DFT results

According to r2SCAN meta-GGA, Zr2Y2N3 (C2/m) has an E_form of -1.67 eV per atom.
At the r²SCAN+U level, Mn2Te3O8 (C2/c) shows an E_form of -1.51 eV per atom.